compound, symmetry, case, theory, remark, result
orthorhombic Nb2WReSe8, Pmm2, "In incorporated on the Re sublattice, 1-in-4 replacement", r2SCAN meta-GGA, -, electronic density of states near the Fermi level (within about 0.4 eV) 0.273 states/eV per atom; degree of spin polarisation around E_F -35.91 %; largest atomic spin magnetic moment 0.550 μB
pyrite-type PdN2, Pa-3, "Zr substituting for Pd, 1 in 16", r2SCAN meta-GGA, -, theoretical electronic gap between occupied and empty levels 0.000 eV
Mg2AuAg, Fm-3m, "(110) surface, 13.9 Å film", r2SCAN meta-GGA, -, surface energy σ 0.9 J/m2
monoclinic Y2LuScS6, C2/m, -, AM05, doubtful: it includes the strain energy of another functional's geometry, ΔH_f -2.1 eV atom⁻¹